Simulation summary

* gaseous Si2H3, name: disilenyl radical: PBE0-D3(BJ)//ωB97X-D3(BJ) (remark: not checked against measurements) IE_v 8.52 eV, vertical electron affinity EA_v 2.07 eV, vertical photodetachment energy of the anion 2.21 eV
* gaseous W(CO)5(CNMe), name: pentacarbonyl(methyl isocyanide)tungsten: r²SCAN-D4//ωB97X-D3(BJ) (remark: not checked against measurements) IE_v 7.81 eV, adiabatic ionisation energy 7.81 eV
* gaseous GaMe2(OCH2CF3), name: dimethyl(2,2,2-trifluoroethoxo)gallium: PBE0-D3(BJ)//ωB97X-D3(BJ) (remark: not checked against measurements) IE_v 9.77 eV, adiabatic ionisation energy 8.95 eV, adiabatic electron affinity EA_ad 0.36 eV, vertical photodetachment energy of the anion 1.42 eV
* gaseous MoSF4, name: tetrafluorosulfidomolybdenum: PBE0-D3(BJ)//ωB97X-D3(BJ) (remark: not checked against measurements) IE_v 11.87 eV, adiabatic ionization energy (rearranged cation) 10.82 eV, vertical electron affinity EA_v 2.71 eV, adiabatic electron affinity EA_ad 3.18 eV, vertical photodetachment energy of the anion 3.58 eV
* gaseous MoCl(NCMe), name: (acetonitrile)chloromolybdenum: B2GP-PLYP-D3(BJ)//ωB97X-D3(BJ) (remark: not checked against measurements; a ground state's spin is unsure) IE_v 7.06 eV, adiabatic ionisation energy 6.74 eV, adiabatic electron affinity EA_ad 0.64 eV
* gaseous Se(SH), name: (sulfanyl)selenium: CCSD(T)//ωB97X-D3(BJ) (remark: not checked against measurements) IE_v 9.13 eV, vertical electron affinity EA_v 1.81 eV, adiabatic electron affinity EA_ad 1.98 eV, vertical photodetachment energy of the anion 2.04 eV
* gaseous InH2(NH2), name: amidodihydridoindium: PBE0-D3(BJ)//ωB97X-D3(BJ) (remark: not checked against measurements) IE_v 9.14 eV, adiabatic ionisation energy 8.47 eV, adiabatic electron affinity EA_ad 0.36 eV, vertical photodetachment energy of the anion 1.04 eV
* gaseous CuO2, name: copper dioxide: PBE0-D3(BJ)//ωB97X-D3(BJ) (remark: not checked against measurements; the double hybrid and the other functionals disagree; a ground state's spin is unsure) IE_v 10.77 eV, vertical electron affinity EA_v 3.23 eV, adiabatic electron affinity EA_ad 3.22 eV
* gaseous MoCpMe(CO)3, name: tricarbonyl(cyclopentadienyl)(methyl)molybdenum: B2GP-PLYP-D3(BJ)//ωB97X-D3(BJ) (remark: not checked against measurements) IE_v 7.84 eV, adiabatic ionisation energy 7.52 eV, adiabatic electron affinity EA_ad (anion undergoes rearrangement) 0.72 eV, vertical detachment energy of the isomerized anion 2.81 eV
* gaseous GaCl3(NMe3), name: trichloro(trimethylamine)gallium: ωB97M-V//ωB97X-D3(BJ) (remark: not checked against measurements) IE_v 10.85 eV, adiabatic ionisation potential (AIP) for forming the cation as weakly bound fragments 9.09 eV, adiabatic electron affinity EA_ad 0.51 eV, vertical photodetachment energy of the anion 2.13 eV
* gaseous POI, name: iodooxophosphorus: CCSD(T)//ωB97X-D3(BJ) (remark: not checked against measurements) IE_v 10.01 eV, adiabatic ionisation energy 9.64 eV, vertical electron affinity EA_v 1.36 eV, adiabatic electron affinity EA_ad 1.71 eV, vertical photodetachment energy of the anion 1.86 eV
* gaseous WCl(OH), name: chloro(hydroxo)tungsten: CCSD(T)//ωB97X-D3(BJ) (remark: not checked against measurements; a ground state's spin is unsure) IE_v 7.53 eV, adiabatic ionisation energy 7.50 eV, vertical electron affinity EA_v 0.66 eV, adiabatic electron affinity EA_ad 1.26 eV
* gaseous YH(OMe)2, name: hydridodimethoxoyttrium: r²SCAN-D4//ωB97X-D3(BJ) (remark: not checked against measurements) IE_v 8.26 eV, adiabatic ionization energy (rearranged cation) 7.24 eV, vertical electron affinity EA_v 0.44 eV, adiabatic electron affinity EA_ad 0.65 eV, vertical photodetachment energy of the anion 0.74 eV
* gaseous TiCp2, name: bis(cyclopentadienyl)titanium: ωB97M-V//ωB97X-D3(BJ) (remark: not checked against measurements) IE_v 5.93 eV, adiabatic ionisation energy 5.84 eV
* gaseous InCl2(NMe3), name: dichloro(trimethylamine)indium: r²SCAN-D4//ωB97X-D3(BJ) (remark: not checked against measurements) IE_v 7.72 eV, adiabatic ionisation energy 6.80 eV, vertical electron affinity EA_v 1.66 eV, adiabatic electron affinity EA_ad 2.51 eV, vertical photodetachment energy of the anion 3.15 eV
* gaseous RuMe(CO), name: carbonyl(methyl)ruthenium: CCSD(T)//ωB97X-D3(BJ) (remark: not checked against measurements) IE_v 7.66 eV, adiabatic ionisation energy 7.55 eV, vertical electron affinity EA_v 1.18 eV
* gaseous AsO2, name: arsenic dioxide: r²SCAN-D4//ωB97X-D3(BJ) (remark: not checked against measurements) IE_v 11.34 eV, adiabatic ionisation energy 10.86 eV, vertical electron affinity EA_v 3.03 eV, adiabatic electron affinity EA_ad 3.28 eV, vertical photodetachment energy of the anion 3.38 eV
* gaseous BH3(CO), name: carbonyltrihydridoboron: CCSD(T)//ωB97X-D3(BJ) (remark: not checked against measurements) IE_v 12.25 eV, adiabatic ionization energy (rearranged cation) 10.55 eV, adiabatic electron affinity EA_ad 0.12 eV, vertical photodetachment energy of the anion 1.20 eV
* gaseous HCOOH, name: formic acid: PBE0-D3(BJ)//ωB97X-D3(BJ) IE_v 11.34 eV, adiabatic ionisation energy 11.04 eV
* gaseous MoCl2(CO)3, name: tricarbonyldichloromolybdenum: ωB97M-V//ωB97X-D3(BJ) (remark: not checked against measurements; a ground state's spin is unsure) IE_v 8.77 eV, adiabatic ionisation energy 8.02 eV, vertical electron affinity EA_v 2.30 eV, adiabatic electron affinity EA_ad 3.15 eV
* gaseous Zn(NH2), name: amidozinc: CCSD(T)//ωB97X-D3(BJ) (remark: not checked against measurements) IE_v 7.97 eV, adiabatic ionisation energy 7.92 eV, vertical electron affinity EA_v 1.17 eV, adiabatic electron affinity EA_ad 1.25 eV, vertical photodetachment energy of the anion 1.35 eV
* gaseous NbCl, name: niobium monochloride: B2GP-PLYP-D3(BJ)//ωB97X-D3(BJ) (remark: not checked against measurements) IE_v 7.21 eV, adiabatic ionisation energy 7.11 eV
* gaseous PtF, name: platinum monofluoride: r²SCAN-D4//ωB97X-D3(BJ) (remark: not checked against measurements; includes a large, rough spin-orbit shift) IE_v 9.87 eV, vertical photodetachment energy of the anion 2.47 eV
* gaseous ZrCl2(OMe)2, name: dichlorodimethoxozirconium: B2GP-PLYP-D3(BJ)//ωB97X-D3(BJ) (remark: not checked against measurements) IE_v 10.72 eV, adiabatic ionisation energy 10.08 eV, adiabatic electron affinity EA_ad 0.35 eV, vertical photodetachment energy of the anion 1.60 eV
* gaseous BClBr, name: bromochloroboron: PBE0-D3(BJ)//ωB97X-D3(BJ) (remark: not checked against measurements) IE_v 8.69 eV, vertical electron affinity EA_v 0.65 eV, adiabatic electron affinity EA_ad 1.32 eV, vertical photodetachment energy of the anion 2.20 eV
* gaseous Ru(OAc)3, name: tris(acetato)ruthenium: PBE0-D3(BJ)//ωB97X-D3(BJ) (remark: not checked against measurements) IE_v 8.18 eV, adiabatic ionisation energy 7.89 eV, vertical electron affinity EA_v 1.36 eV, adiabatic electron affinity EA_ad 1.64 eV, vertical photodetachment energy of the anion 1.97 eV
* gaseous IrH(PF3), name: hydrido(trifluorophosphine)iridium: CCSD(T)//ωB97X-D3(BJ) (remark: not checked against measurements) IE_v 8.37 eV, adiabatic ionisation energy 8.09 eV, vertical electron affinity EA_v 1.10 eV, vertical photodetachment energy of the anion 3.21 eV
* gaseous Mo(NtBu)2(NH2), name: amidobis(tert-butylimido)molybdenum: B2GP-PLYP-D3(BJ)//ωB97X-D3(BJ) (remark: not checked against measurements) IE_v 6.76 eV, adiabatic ionisation energy 6.25 eV, vertical electron affinity EA_v 0.82 eV, adiabatic electron affinity EA_ad 1.05 eV
* gaseous RhClBr2, name: dibromochlororhodium: B2GP-PLYP-D3(BJ)//ωB97X-D3(BJ) (remark: not checked against measurements; a ground state's spin is unsure; spin-contaminated; an electronic state is unsure) IE_v 10.01 eV
* gaseous PdH(acac), name: (acetylacetonato)hydridopalladium: ωB97M-V//ωB97X-D3(BJ) (remark: not checked against measurements) IE_v 8.46 eV, adiabatic ionization energy (rearranged cation) 6.46 eV, vertical electron affinity EA_v 1.12 eV, adiabatic electron affinity EA_ad 1.71 eV, vertical photodetachment energy of the anion 2.25 eV
* gaseous V(OiPr)3, name: triisopropoxovanadium: r²SCAN-D4//ωB97X-D3(BJ) (remark: not checked against measurements) IE_v 6.57 eV, adiabatic ionisation energy 5.85 eV, vertical electron affinity EA_v 0.10 eV, adiabatic electron affinity EA_ad 0.68 eV, vertical photodetachment energy of the anion 1.39 eV
* gaseous Ir(MeCp)(C2H4)2, name: bis(ethylene)(methylcyclopentadienyl)iridium: r²SCAN-D4//ωB97X-D3(BJ) (remark: not checked against measurements) IE_v 7.28 eV, adiabatic ionisation energy 6.78 eV